We ran GGA-PBEsol on the band of the O-H stretch of hydrogen-bonded OH bonded to Hf and Si (one mode per cell) at the reacting site after the step O-H* + HfI4 → O-HfI3* + HI on hydroxylated (101) face of α-cristobalite SiO2 with 4.9 OH nm⁻² present as single silanols (1.6 nm² supercell) (remark: the product may have lower forms) and found that its avg. bond length (stretching bonds) is 1.002 Å.